{"formula": "thermal ALD of Mo on Mo(110) using MoO2Br2 and CH3CH(CH3)OH", "case": "doses: 10 Pa for 2 s then 100 Pa for 10 s, with 5 s purges", "xc": "a mean-field microkinetic model on rev-vdW-DF2 (worse than guessing on published processes)", "remark": "this model missed its lab check; saturation is unsure, as dense layers rebuild the surface; no growth of Mo, with solid MoO2 favoured; that may be false, as this functional puts deposition too far uphill", "net GPC (Mo, 300 °C) [atoms/nm²]": 0.00, "net GPC (Mo, 400 °C) [atoms/nm²]": 0.00}
{"formula": "thermal ALD of MoSi2 on Si-terminated tetragonal MoSi2(112) from MoO2Cl2, then Si2H6", "case": "doses: 10 Pa for 2 s then 100 Pa for 10 s, with 5 s purges", "xc": "a mean-field microkinetic model on RPBE//rev-vdW-DF2 (worse than guessing on published processes)", "remark": "this model missed its lab check; some by-products' volatility is assumed; saturation is unsure, as dense layers rebuild the surface; no growth of MoSi2, with solid SiO2 favoured; that may be false, as this functional puts deposition too far uphill; not yet steady", "net GPC (Mo, 100 °C) [atoms/nm²]": 0.016, "net GPC (Si, 100 °C) [atoms/nm²]": -0.0089, "net GPC (Mo, 200 °C) [atoms/nm²]": 0.00, "net GPC (Si, 200 °C) [atoms/nm²]": 0.00, "net GPC (Mo, 300 °C) [atoms/nm²]": 0.00, "net GPC (Si, 300 °C) [atoms/nm²]": 0.024}
{"formula": "thermal ALD of Mo3Si on Si-terminated Mo3Si(110) from Mo(CO)6, then Si2Cl6, then H2", "case": "doses: 10 Pa for 2 s then 100 Pa for 10 s then 100 Pa for 10 s, with 5 s purges", "xc": "a mean-field microkinetic model on rev-vdW-DF2 (worse than guessing on published processes)", "remark": "this model missed its lab check; growth from the precursor alone may be false; the model has no sink for the precursor's carbon, so any that stays limits growth; no growth of Mo3Si; that may be false, as this functional puts deposition too far uphill", "net GPC (Mo, 400 °C) [atoms/nm²]": 0.015, "net GPC (Si, 400 °C) [atoms/nm²]": 0.026}